First-principles data

CoFe2 (Fmmm, #69) | LDA | mean density of states in a window of roughly ±0.2 eV centred on E_F 0.628 states/eV per atom | average band velocity magnitude at E_F 4.183 10⁵ m/s | spin polarization near E_F -49.52 % | maximum atom-resolved spin moment 2.621 μB
ordered Ga0.875Al0.125P (P3m1, #156) | HSE06@PBE | calculated largest spacing between adjacent energy levels near the Fermi level 2.127 eV | calculated energy separation between the highest filled and lowest empty states 2.127 eV
Ba2O6SbV (Pm, #6) | GGA-PBE (remark: doubtful: it includes the strain energy of another functional's geometry) | formation energy from the elements -2.30 eV per atom
IrCuAl2 (Cmme), (110) surface, 6.5 Å film | r2SCAN+SOC | mean density of states in a window of roughly ±0.2 eV centred on E_F 0.471 states/eV per atom
ordered Na0.5Li0.5Cl (11-20) (R-3m, #166), film 9.4 angstroms in thickness | r²SCAN | IP 6.69 eV
CdI2-type Br2Fe, two-dimensional structure, 2L | LDA | workfunction 5.14 eV
GeSiO4 (P21), (001) surface, 7.0 Å film | HSE06@PBE | IP 9.49 eV
NbS2Se2W (Cm, #8) | LDA | mean density of states in a window of roughly ±0.2 eV centred on E_F 0.496 states/eV per atom